Simulation summary

| Crystal | Symmetry | Case | Functional | Result |
|---|---|---|---|---|
| Bi3SbSe2Te4 | R3m | uniaxially strained by -0.75% along [1-100] | vdW-DF3-opt1 | calculated smallest direct gap 0.497 eV |
| CsK3SSe | R3m | - | r²SCAN | volume 39.0 Å³ per atom |